Simulation summary

With rVV10, we obtain for the (010) face of PbSnS2 (space group Amm2) (thickness t = 4.1 Å) (remark: doubtful: it includes the strain energy of another functional's geometry) a γ_surf of 0.38 J m⁻². With PBEsol, we obtain for the (100) surface of In2BSb3 (space group Imm2) (4.2 Å film) a γ_surf of 0.39 J m⁻². Calculations on the (110) face of Ta3Mo3N4 (space group P4mm) (thickness t = 6.5 Å) with PBE yield a γ_surf of 2.10 J m⁻². With SevenNet-l3i5 (machine-learned potential), we obtain for the (010) surface of AlBN2 (space group Cm) (6.8 Å film) a γ_surf of 1.46 J m⁻². With rev-vdW-DF2, we obtain for the (001) face of S-MgCuAl2 (thickness t = 7.0 Å) (remark: doubtful: it includes the strain energy of another functional's geometry) a γ_surf of 1.50 J m⁻². With PET-OMat-S (machine-learned potential), we obtain for the (010) face of Co3NiSi2 (space group P2_1/m) (thickness t = 3.7 Å) a γ_surf of 2.12 J m⁻². With r2SCAN+rVV10, we obtain for the (010) surface of WGeSi (space group Cmcm) (12.1 Å film) (remark: doubtful: it includes the strain energy of another functional's geometry) a γ_surf of 2.30 J m⁻². With PET-OMAD-S (machine-learned potential), we obtain for the (11-20) surface of MgAu2TiGe2 (space group R3m) (4.3 Å film) a γ_surf of 1.15 J m⁻². Calculations on the (11-20) face of AuInSe2 (space group R3m) (thickness t = 8.6 Å) with PET-OMAD-S (machine-learned potential) yield a γ_surf of 0.12 J m⁻². With r2SCAN+D3(BJ), we obtain for the (001) surface of anhydrite (CaSO4) (space group Cmcm) (7.0 Å film) (remark: doubtful: it includes the strain energy of another functional's geometry) a γ_surf of 0.55 J m⁻². Calculations on the (100) surface of orthorhombic MnP (space group Pnma) (10.4 Å film) with PBE yield a γ_surf of 2.42 J m⁻². Calculations on the (100) face of NaZnAs (space group P4/nmm) (thickness t = 4.1 Å) with PBEsol yield a γ_surf of 0.51 J m⁻². Calculations on the (11-20) surface of InAl3N4 (space group P3m1) (4.8 Å film) with PBEsol yield a γ_surf of 1.97 J m⁻². Calculations on the (100) face of BiAs (space group C2/m) (thickness t = 10.8 Å) with PBEsol yield a γ_surf of 0.29 J m⁻². Calculations on the (010) face of AuAl (space group P2_1/m) (thickness t = 3.5 Å) with PBEsol (remark: doubtful: it includes the strain energy of another functional's geometry) yield a γ_surf of 1.03 J m⁻². Calculations on the (110) face of Cs2TlFeF6 (space group Fm-3m) (thickness t = 6.6 Å) with MACE-MPA-0 (machine-learned potential) yield a γ_surf of 0.22 J m⁻². With MACE-MPA-0 (machine-learned potential), we obtain for the (100) face of TlGaSe2 (space group I4/mcm) (thickness t = 7.8 Å) a γ_surf of 0.12 J m⁻². Calculations on the (100) face of ordered Ge0.5Si0.5O2 (space group P-42_1m) (thickness t = 4.4 Å) with PBEsol (remark: doubtful: it includes the strain energy of another functional's geometry) yield a γ_surf of 0.74 J m⁻². With PBE, we obtain for the (0001) face of Re (space group P6_3/mmc) (thickness t = 15.7 Å) a γ_surf of 2.73 J m⁻². Calculations on the (11-20) face of CuPt-ordered In0.5Ga0.5As (space group R3m) (thickness t = 8.4 Å) with LDA yield a γ_surf of 0.65 J m⁻². With PBEsol, we obtain for the (10-10) surface of 6H-ZnS (space group P63mc) (7.7 Å film) a γ_surf of 0.87 J m⁻². With PBE, we obtain for the (11-20) face of YAuGe (space group P6_3mc) (thickness t = 6.7 Å) a γ_surf of 1.24 J m⁻². Calculations on the (010) face of ThReB4 (space group Cmmm) (thickness t = 9.5 Å) with PET-MAD-S 1.6 (machine-learned potential) yield a γ_surf of 2.46 J m⁻². Calculations on the (11-20) face of Sc2OSSe (space group P6_3mc) (thickness t = 7.1 Å) with LDA (remark: doubtful: it includes the strain energy of another functional's geometry) yield a γ_surf of 0.80 J m⁻². With WC, we obtain for the (010) face of Fe3Co (space group Cmmm) (thickness t = 8.1 Å) (remark: doubtful: it includes the strain energy of another functional's geometry) a γ_surf of 2.70 J m⁻². Calculations on the (11-20) face of Ga2AlP3 (space group P3m1) (thickness t = 3.9 Å) with PET-MAD-S 1.6 (machine-learned potential) yield a γ_surf of 0.75 J m⁻². With r2SCAN, we obtain for the (001) face of C54 TiSi2 (space group Fddd) (thickness t = 8.5 Å) a γ_surf of 2.03 J m⁻². With optB88-vdW, we obtain for the (100) face of ordered W0.5Mo0.5Si2 (space group C2/m) (thickness t = 3.9 Å) (remark: doubtful: it includes the strain energy of another functional's geometry) a γ_surf of 2.40 J m⁻². Calculations on the (11-20) face of ordered Cd0.5Zn0.5Se (space group P3m1) (thickness t = 6.2 Å) with PET-MAD-S 1.6 (machine-learned potential) yield a γ_surf of 0.35 J m⁻². With PET-OMAD-S (machine-learned potential), we obtain for the (11-20) face of HfSiC2 (space group R3m) (thickness t = 8.3 Å) a γ_surf of 1.50 J m⁻². Calculations on the (110) face of vacancy-ordered double perovskite Cs2PbCl6 (thickness t = 7.6 Å) with PBE yield a γ_surf of 0.07 J m⁻². With PBE, we obtain for the (010) face of lautite (CuAsS) (thickness t = 3.8 Å) (remark: doubtful: it includes the strain energy of another functional's geometry) a γ_surf of 0.37 J m⁻².